Simulation summary

r²SCAN ΔSCF on r²SCAN+rVV10 geometries run on bare (111)-oriented iridium surface, C atom (bonded to 3 H and N; one of 6 alike) of intact adsorbed HfCp(NMe2)3, surface coverage 0.98 nm⁻² (remark: not checked against measurements) finished: chemical shift ΔEb of the C 1s core level, vacuum-referenced by adding the adsorbate-free surface's work function, relative to C bound to 3 H and N in an isolated HfCp(NMe2)3 molecule = 0.12 eV, initial-state part of the C 1s shift (relative to C bonded to 3 H and N in gaseous HfCp(NMe2)3, after adding the adsorbate-free surface's work function) = 2.51 eV, final-state (screening) part of the C 1s shift (relative to C bonded to 3 H and N in gaseous HfCp(NMe2)3, after adding the adsorbate-free surface's work function) = -2.39 eV
HSE06 ΔSCF on r²SCAN+rVV10 geometries run on amorphous InGaZnO4 with 6.9 OH per nm², C atom (in CO2; bonded to 2 O, and to O of the surface) of reacted CO2 (turned into CHO3 (with OH from the slab, on In and Zn)), coverage 0.86 per nm² (remark: not checked against measurements; one small patch, and a learned potential made the glass; the surface is metastable, as it has a lower form; other products may be lower; less sure, as electrons probably drifted into a level that the hole pulls down) finished: C 1s binding energy shift relative to C bonded to 2 O in gas-phase CO2 = -2.64 eV
PBEsol ΔSCF on r²SCAN+rVV10 geometries run on bare (110)-oriented molybdenum surface, C atom (bonded to H and 2 C, and to Mo of the surface) of intact adsorbed (benzene)(1,3-cyclohexadiene)ruthenium, surface coverage 0.89 nm⁻² (remark: not checked against measurements; partly dissociated, with a bond stretched by over 18%) finished: core-level C 1s binding-energy shift (relative to C bonded to H, 2 C and Ru in gaseous Ru(C6H6)(chd), 1.42, 1.42 and 2.21 Å from its heavy neighbours, after adding the adsorbate-free surface's work function) = -1.94 eV
PBEsol ΔSCF on r²SCAN+rVV10 geometries run on hydroxylated monoclinic HfO2(-111) surface (2.3 terminal OH/nm², 2.3 bridging OH/nm²), C atom (in C3H7Cl2Si; bonded to 2 H and 2 C) of the adsorbed product of the step O-H* + Si(nPr)Cl3 → O-Si(nPr)Cl2* + HCl, surface coverage 0.76 nm⁻² (remark: not checked against measurements; the product may have lower forms) finished: core-level C 1s binding-energy shift (relative to C bonded to 2 H and 2 C in gaseous Si(nPr)Cl3) = -1.70 eV
HSE06 ΔSCF on r²SCAN geometries run on α-Al2O3 (R-3c), C on Al's site next to Ge on Al's site, charge +2, atom: C with 3 O at 1.30 Å, part of the defect (remark: such values missed their lab check) finished: C 1s core-level shift with respect to C_Al in the +1 charge state = 0.30 eV
r²SCAN ΔSCF on r²SCAN+rVV10 geometries run on amorphous SiO2 with 4.1 OH per nm², C atom (in a molecule with no bond to the surface; bonded to H, O and C) of intact adsorbed MeCHO, coverage 0.69 per nm² (remark: not checked against measurements; one small patch, and a learned potential made the glass; the surface is metastable, as it has a lower form; at best metastable, as a reacted form is lower; less sure, as electrons probably drifted into a level that the hole pulls down) finished: core-level C 1s binding-energy shift (relative to C bonded to H, O and C in gaseous MeCHO) = 0.40 eV, final-state (screening) part of the C 1s shift (relative to C bonded to H, O and C in gaseous MeCHO) = -1.04 eV
r²SCAN ΔSCF on r²SCAN+rVV10 geometries run on bare (0001)-oriented ruthenium surface, C atom (bonded to H and 2 C, and to 3 Ru of the surface; one of 2 alike) of intact adsorbed MgCp2, surface coverage 0.99 nm⁻² (remark: not checked against measurements; partly dissociated, with a bond stretched by over 18%) finished: core-level C 1s binding-energy shift (relative to C bonded to H, 2 C and Mg in gaseous MgCp2, after adding the adsorbate-free surface's work function) = 0.01 eV, initial-state part of the C 1s shift (relative to C bonded to H, 2 C and Mg in gaseous MgCp2, after adding the adsorbate-free surface's work function) = 2.80 eV, final-state (screening) part of the C 1s shift (relative to C bonded to H, 2 C and Mg in gaseous MgCp2, after adding the adsorbate-free surface's work function) = -2.79 eV
HSE06 ΔSCF on r²SCAN+rVV10 geometries run on Si(100)-(2×1), with one OH and one H on each dimer, and every OH on the same side of the row, C atom (in C9H24HfN3; bonded to 3 H and C; one of 3 alike) of the adsorbed product of the step O-H* + Hf(NEtMe)4 → O-Hf(NEtMe)3* + HNEtMe, coverage 0.85 per nm² (remark: not checked against measurements; the product may have lower forms) finished: C 1s photoelectron peak shift on the binding-energy scale, taking C bonded to 3 H and one C in vapor-phase TEMAH as zero = -0.73 eV